- Ti5Nb (Cm): DFT (PBE) mean bond length at the Ti site for 12-fold coordination 2.921 Å